First-principles data

PBE predicts that wurtzite InAs has a lattice constant a of 4.366 Å, a lattice constant c of 7.173 Å, a density of 5.321 g/cm³, a mean distance to the nearest neighbour of 2.677 Å and a shortest distance between two atoms of 2.677 Å. When it is measured, a = 4.274 Å (wurtzite). When InAs (F-43m) is measured, the density is 5.68 g/cm³ (300 K). r2SCAN+D3(BJ) predicts that a Se atom occupying a S lattice site (SeS) (site 1 of 3) in WMoS3Te in P3m1, #156 (substitution level 1/12) has a lattice constant a of 3.259 Å, a lattice constant c of 12.88 Å, a mean distance from the doped site to its 3 nearest neighbours of 2.540 Å and a change in volume per atom of 1.095 %.